Simulation summary

With DFT-r2SCAN, we obtain for Ca$_4$In$_2$Te$_5$ in #164 a weighted surface energy γ̄ (Wulff shape) of 0.19 J/m2, a surface area fraction of the dominant form on the equilibrium crystal shape of 56 %, a flatness of the crystal's equilibrium form of 3.1, an elongation of the equilibrium crystal habit of 1, an equilibrium crystal shape (ECS) sphericity Ψ of 0.70 and an energy of formation for a particle 5 nanometres in size of -1.374 eV per atom.

With DFT-r2SCAN, we obtain for Co$_9$SiY$_2$ in #71 a weighted surface energy γ̄ (Wulff shape) of 1.93 J/m2, a flatness of the crystal's equilibrium form of 1.01, an elongation of the equilibrium crystal habit of 1.15, an equilibrium crystal shape (ECS) sphericity Ψ of 0.96 and an energy of formation for a particle 5 nanometres in size of 0.026 eV per atom.

With r2SCAN+rVV10, we obtain for Ni$_{11}$RhSr$_8$ in #164 a weighted surface energy γ̄ (Wulff shape) of 0.78 J/m2, a surface area fraction of the dominant form on the equilibrium crystal shape of 46 %, a flatness of the crystal's equilibrium form of 2.23, an elongation of the equilibrium crystal habit of 1, an equilibrium crystal shape (ECS) sphericity Ψ of 0.84 and an energy of formation for a particle 5 nanometres in size of 0.131 eV per atom.

Calculations on Ag$_2$Au$_{21}$Ba$_4$Cs$_2$ in #12 with r2SCAN+rVV10 yield a weighted surface energy γ̄ (Wulff shape) of 0.35 J/m2, a surface area fraction of the dominant form on the equilibrium crystal shape of 70 %, a flatness of the crystal's equilibrium form of 4.88, an elongation of the equilibrium crystal habit of 1, an equilibrium crystal shape (ECS) sphericity Ψ of 0.63 and an energy of formation for a particle 5 nanometres in size of -0.281 eV per atom.

Calculations on CuMo$_3$S$_8$V in #62 with DFT-r2SCAN yield a weighted surface energy γ̄ (Wulff shape) of 0.64 J/m2, a surface area fraction of the dominant form on the equilibrium crystal shape of 59 %, a flatness of the crystal's equilibrium form of 3.66, an equilibrium crystal shape (ECS) sphericity Ψ of 0.70 and an energy of formation for a particle 5 nanometres in size of -0.804 eV per atom.

With DFT-r2SCAN, we obtain for CoFe$_2$Pb in #63 a weighted surface energy γ̄ (Wulff shape) of 1.00 J/m2, a flatness of the crystal's equilibrium form of 1, an elongation of the equilibrium crystal habit of 1.57, an equilibrium crystal shape (ECS) sphericity Ψ of 0.90 and an energy of formation for a particle 5 nanometres in size of 0.380 eV per atom.

Calculations on MoP2 in Pm with DFT-r2SCAN yield a weighted surface energy γ̄ (Wulff shape) of 0.77 J/m2, a surface area fraction of the dominant form on the equilibrium crystal shape of 63 %, a flatness of the crystal's equilibrium form of 3.65, an elongation of the equilibrium crystal habit of 1.07, an equilibrium crystal shape (ECS) sphericity Ψ of 0.70 and an energy of formation for a particle 5 nanometres in size of -0.251 eV per atom.

With r2SCAN+rVV10, we obtain for BiIrS$_3$ in #62 a weighted surface energy γ̄ (Wulff shape) of 0.73 J/m2, a surface area fraction of the dominant form on the equilibrium crystal shape of 37 %, a flatness of the crystal's equilibrium form of 1.52, an elongation of the equilibrium crystal habit of 1.12, an equilibrium crystal shape (ECS) sphericity Ψ of 0.86 and an energy of formation for a particle 5 nanometres in size of -0.365 eV per atom.

Calculations on O$_{11}$Ti$_6$ in #12 with DFT-r2SCAN yield a weighted surface energy γ̄ (Wulff shape) of 0.80 J/m2, a surface area fraction of the dominant form on the equilibrium crystal shape of 38 %, a flatness of the crystal's equilibrium form of 1.1, an elongation of the equilibrium crystal habit of 1.13, an equilibrium crystal shape (ECS) sphericity Ψ of 0.86 and an energy of formation for a particle 5 nanometres in size of -3.187 eV per atom.

With DFT-r2SCAN, we obtain for B$_8$Hf$_4$InPbTa$_2$ in #156 a weighted surface energy γ̄ (Wulff shape) of 0.87 J/m2, a surface area fraction of the dominant form on the equilibrium crystal shape of 76 %, a flatness of the crystal's equilibrium form of 5.86, an elongation of the equilibrium crystal habit of 1, an equilibrium crystal shape (ECS) sphericity Ψ of 0.56 and an energy of formation for a particle 5 nanometres in size of -0.621 eV per atom.

Calculations on KHf6N8 in P-3m1 with r2SCAN+rVV10 yield a weighted surface energy γ̄ (Wulff shape) of 0.93 J/m2, a surface area fraction of the dominant form on the equilibrium crystal shape of 63 %, a flatness of the crystal's equilibrium form of 3.88, an elongation of the equilibrium crystal habit of 1, an equilibrium crystal shape (ECS) sphericity Ψ of 0.68 and an energy of formation for a particle 5 nanometres in size of -1.633 eV per atom.

Calculations on CsSc24As20Te8 in P3m1 with DFT-r2SCAN yield a weighted surface energy γ̄ (Wulff shape) of 0.24 J/m2, a surface area fraction of the dominant form on the equilibrium crystal shape of 71 %, a flatness of the crystal's equilibrium form of 5.52, an elongation of the equilibrium crystal habit of 1, an equilibrium crystal shape (ECS) sphericity Ψ of 0.57 and an energy of formation for a particle 5 nanometres in size of -1.413 eV per atom.

Calculations on Al$_2$CsF$_{15}$Hf$_2$ in #5 with DFT-r2SCAN (remark: with most of the surface rearranged) yield a weighted surface energy γ̄ (Wulff shape) of 0.41 J/m2 and a surface area fraction of the dominant form on the equilibrium crystal shape of 38 %.

With DFT-r2SCAN, we obtain for Ge$_4$Pt$_8$SbSi$_3$Ti$_8$ in #119 a weighted surface energy γ̄ (Wulff shape) of 1.59 J/m2, a flatness of the crystal's equilibrium form of 1, an elongation of the equilibrium crystal habit of 1, an equilibrium crystal shape (ECS) sphericity Ψ of 0.90 and an energy of formation for a particle 5 nanometres in size of -0.732 eV per atom.

With r2SCAN+rVV10, we obtain for YKGeS3 in No. 62 a weighted surface energy γ̄ (Wulff shape) of 0.41 J/m2, a surface area fraction of the dominant form on the equilibrium crystal shape of 37 %, a flatness of the crystal's equilibrium form of 1.38, an elongation of the equilibrium crystal habit of 1.29, an equilibrium crystal shape (ECS) sphericity Ψ of 0.87 and an energy of formation for a particle 5 nanometres in size of -1.446 eV per atom.

Calculations on HfTa$_2$ in #12 with DFT-r2SCAN yield a weighted surface energy γ̄ (Wulff shape) of 2.05 J/m2, a surface area fraction of the dominant form on the equilibrium crystal shape of 23 %, a flatness of the crystal's equilibrium form of 1.15, an elongation of the equilibrium crystal habit of 1.04, an equilibrium crystal shape (ECS) sphericity Ψ of 0.92 and an energy of formation for a particle 5 nanometres in size of 0.420 eV per atom.

With r2SCAN+rVV10, we obtain for Nb$_5$S$_{16}$Sn$_6$ in #8 a weighted surface energy γ̄ (Wulff shape) of 0.51 J/m2, a surface area fraction of the dominant form on the equilibrium crystal shape of 46 %, a flatness of the crystal's equilibrium form of 2.34, an elongation of the equilibrium crystal habit of 1.09, an equilibrium crystal shape (ECS) sphericity Ψ of 0.81 and an energy of formation for a particle 5 nanometres in size of -0.818 eV per atom.

Measurements on Ag (Fm-3m) find a mean surface energy of 1.14 J/m² (crystal-vapour). With r2SCAN+rVV10, we obtain for Ag in #164 a weighted surface energy γ̄ (Wulff shape) of 0.92 J/m2, a surface area fraction of the dominant form on the equilibrium crystal shape of 38 %, a flatness of the crystal's equilibrium form of 1.66, an elongation of the equilibrium crystal habit of 1, an equilibrium crystal shape (ECS) sphericity Ψ of 0.87 and an energy of formation for a particle 5 nanometres in size of 0.239 eV per atom.

Calculations on B$_4$SnTa$_4$ in #71 with DFT-r2SCAN yield a weighted surface energy γ̄ (Wulff shape) of 1.00 J/m2, a surface area fraction of the dominant form on the equilibrium crystal shape of 73 %, a flatness of the crystal's equilibrium form of 4.97, an elongation of the equilibrium crystal habit of 1.15, an equilibrium crystal shape (ECS) sphericity Ψ of 0.60 and an energy of formation for a particle 5 nanometres in size of -0.526 eV per atom.

Calculations on zinc-blende HgSe with r2SCAN+rVV10 yield a weighted surface energy γ̄ (Wulff shape) of 0.28 J/m2, a surface area fraction of the dominant form on the equilibrium crystal shape of 54 %, a flatness of the crystal's equilibrium form of 1, an elongation of the equilibrium crystal habit of 1, an equilibrium crystal shape (ECS) sphericity Ψ of 0.94 and an energy of formation for a particle 5 nanometres in size of -0.164 eV per atom.

With DFT-r2SCAN, we obtain for PScSe in #62 a weighted surface energy γ̄ (Wulff shape) of 0.32 J/m2, a surface area fraction of the dominant form on the equilibrium crystal shape of 65 %, a flatness of the crystal's equilibrium form of 4.2, an elongation of the equilibrium crystal habit of 1.02, an equilibrium crystal shape (ECS) sphericity Ψ of 0.65 and an energy of formation for a particle 5 nanometres in size of -1.343 eV per atom.

Calculations on B$_2$Co$_4$ILa$_3$Si$_2$ in #119 with DFT-r2SCAN yield a weighted surface energy γ̄ (Wulff shape) of 0.54 J/m2, a surface area fraction of the dominant form on the equilibrium crystal shape of 70 %, a flatness of the crystal's equilibrium form of 4.96, an elongation of the equilibrium crystal habit of 1, an equilibrium crystal shape (ECS) sphericity Ψ of 0.63 and an energy of formation for a particle 5 nanometres in size of -0.522 eV per atom.

Calculations on KCa6O6(O2) in P4/nmm with r2SCAN+U yield a weighted surface energy γ̄ (Wulff shape) of 0.27 J/m2, a surface area fraction of the dominant form on the equilibrium crystal shape of 66 %, a flatness of the crystal's equilibrium form of 3.96, an elongation of the equilibrium crystal habit of 1, an equilibrium crystal shape (ECS) sphericity Ψ of 0.65 and an energy of formation for a particle 5 nanometres in size of -2.739 eV per atom.

Calculations on AgAsS2 in R-3 with r2SCAN+rVV10 yield a weighted surface energy γ̄ (Wulff shape) of 0.37 J/m2, a surface area fraction of the dominant form on the equilibrium crystal shape of 66 %, a flatness of the crystal's equilibrium form of 1.43, an elongation of the equilibrium crystal habit of 1, an equilibrium crystal shape (ECS) sphericity Ψ of 0.89 and an energy of formation for a particle 5 nanometres in size of -0.111 eV per atom.